- CaBO2(OH) (P21/c): hybrid DFT (HSE06) strongest IR peak position in HSE06 2985 1/cm, band strength A of the most intense infrared absorption with the HSE06 hybrid functional 1556 km/mol per formula unit, summed intensity of all IR-active modes per unit volume with the HSE06 hybrid functional 92.73 km/mol per Å³, fraction of the total IR intensity in the strongest line (HSE06) 26 %, maximum phonon frequency ω_max at Γ (HSE06, no NAC) 3080 1/cm